Ce2MnCuSi4 (Amm2) | MS-B86bl (remark: doubtful: it includes the strain energy of another functional's geometry) | energy of formation -0.5 eV/atom
Ga₂AlPAs₂ (#156) | r2SCAN+D4 (remark: doubtful: it includes the strain energy of another functional's geometry) | energy of formation -0.5 eV/atom
SrGaP₂O₈ (#12) | LAK (remark: doubtful: it includes the strain energy of another functional's geometry) | energy of formation -2.5 eV/atom
Ga₃Al₂P₂Sb₃ (#119) | DFT (r2SCAN) | energy of formation -0.3 eV/atom
Ni₂Pt₇ (#69) | DFT-LDA (remark: doubtful: it includes the strain energy of another functional's geometry) | energy of formation 0.0 eV/atom
NaBaAgHfS₄ (#113) | DFT (r2SCAN) | energy of formation -1.6 eV/atom
YCu2GeP (I4mm) | hybrid DFT (HSE06) | energy of formation -0.6 eV/atom
GaAlNBi (#156) | RPA@r2SCAN | energy of formation -0.1 eV/atom
BaP₃ (#14) | DFT (r2SCAN) | energy of formation -0.8 eV/atom
BaSrO₂ (#123) | hybrid DFT (HSE06) | energy of formation -2.6 eV/atom
Ag₂SiSe₃ (#36) | PBEsol+D3(BJ) (remark: doubtful: it includes the strain energy of another functional's geometry) | energy of formation -0.1 eV/atom
Mo₃Co₃Ru₂ (#25) | SevenNet-l3i5 (machine-learned potential) | energy of formation 0.1 eV/atom
Ca₂ZnO₃ (#164) | DFT (r2SCAN) | energy of formation -2.6 eV/atom
NaCdAsO4 (I-4) | hybrid DFT (HSE06) | energy of formation -1.5 eV/atom
Pt5CuAl4 (P4/mmm) | DFT (PBEsol) | energy of formation -0.8 eV/atom
MgSn (Pm-3m) | DFT (PBEsol) | energy of formation -0.1 eV/atom